Computed values

With DFT (PBE), we obtain for a freestanding sheet of TiSnS<sub>4</sub> (lattice fixed to that of ZrSnS<sub>4</sub>) an ionization potential of 6.62 eV.

With DFT (PBE), we obtain for a freestanding sheet of tungsten sulfoselenide (remark: doubtful) an ionization potential of 5.03 eV.

With DFT (PBEsol), we obtain for a freestanding sheet of Mo<sub>2</sub>SeTe<sub>3</sub> (uniaxial Δa/a<sub>0</sub> = +1% at fixed transverse dimensions, with a the shortest lattice vector) (remark: doubtful) an ionization potential of 5.16 eV.

With DFT (PBE), we obtain for a freestanding sheet of TiMo<sub>3</sub>S<sub>6</sub>Se<sub>2</sub> (strained +2% along both in-plane axes) (remark: doubtful) an ionization potential of 5.86 eV.

Calculations on a freestanding sheet of Al<sub>2</sub>SeS with r2SCAN+D4 yield an ionization potential of 6.29 eV.

Calculations on a freestanding sheet of In<sub>2</sub>Ga<sub>2</sub>Se<sub>3</sub>Te (strained +1.5% along both in-plane axes) with WC (remark: doubtful) yield an ionization potential of 5.30 eV.

Calculations on a sheet of WMoSe4 with HSE06 hybrid DFT yield an ionization potential of 5.59 eV.

Calculations on a freestanding sheet of BiSbTe<sub>3</sub> (strained +1% along both in-plane axes) with HSE06@PBE yield an ionization potential of 5.38 eV.